Crystal; Space group; Theory; Remark; Mixing energy relative to Zn2GaAl3O8 and Mg2GaAl3O8 in the R-3m structure [meV atom⁻¹]
ordered Mg0.5Zn0.5Ga0.5Al1.5O4; R3m; GGA-PBE; doubtful: it includes the strain energy of another functional's geometry; -1.749